Simulation summary

Q: What does v2-sregTM give for SrAgGaN (space group P4/nmm) (on the lattice of SrCuGaN) (remark: doubtful)?
A: The mean density of states in a window of roughly ±0.2 eV centred on E_F is 0.223 states/eV per atom.

Task: estimate the DFT (LDA) result for NbRh5 (space group Cmmm, orthorhombic).
Answer: mean density of states in a window of roughly ±0.2 eV centred on E_F 0.840 states/eV per atom

Task: estimate the DFT-r2SCAN result for HgPdAu6 (space group I4/mmm) (remark: doubtful).
Answer: mean density of states in a window of roughly ±0.2 eV centred on E_F 0.301 states/eV per atom

Task: estimate the AM05 result for Mo2GaC (space group P-6m2).
Answer: mean density of states in a window of roughly ±0.2 eV centred on E_F 0.572 states/eV per atom and avg. Fermi velocity v_F 3.719 10⁵ m/s

Task: estimate the r²SCAN+D3(BJ)-ATM+SOC result for HfSeTe (space group P3m1).
Answer: mean density of states in a window of roughly ±0.2 eV centred on E_F 0.193 states/eV per atom

Task: estimate the v2-sregTM result for Sr3Fe2O5 (space group Immm, orthorhombic) (at p = 6 GPa) (remark: doubtful: the cells may be in different spin or electronic states, so their differences needn't come from the stated change).
Answer: mean density of states in a window of roughly ±0.2 eV centred on E_F 0.358 states/eV per atom and DOS spin polarization near E_F -34.56 %

Task: estimate the TM result for FeAg2Cu (space group P4/mmm, tetragonal).
Answer: mean density of states in a window of roughly ±0.2 eV centred on E_F 0.606 states/eV per atom, avg. Fermi velocity v_F 5.051 10⁵ m/s, DOS spin polarization near E_F -50.72 % and largest atomic spin magnetic moment 2.882 μ_B

Q: What does DFT-r2SCAN give for HfNi2P2 (space group P-3m1, trigonal) (remark: doubtful: the average over energy may be far from the value at the Fermi level itself, and can even change the other way)?
A: The mean density of states in a window of roughly ±0.2 eV centred on E_F is 0.724 states/eV per atom.